Calculated properties

amorphous-phase InGaZnO$_{4}$, Ga atom (neighbours O at 1.85, 1.87 and 1.92 Å; H at 1.60 Å; nearest metal Ga at 2.97 Å; 1.6 Å from the defect) at interstitial H (charge -1; as H on metal; nearest metals Ga at 1.6 Å, Zn at 2.0 Å, Ga at 2.8 Å, In at 3.0 Å and Ga at 3.3 Å) by LAK ΔSCF on r2SCAN geometries (remark: not checked against measurements; a learned potential made the glass; usually not the lowest form at this charge; includes a lasting rearrangement of the glass; without the cell's charged background, about 0.2 eV higher per unit of positive charge) -> Ga 2p BE shift vs. mean Ga BE of the defect-free film 0.02 eV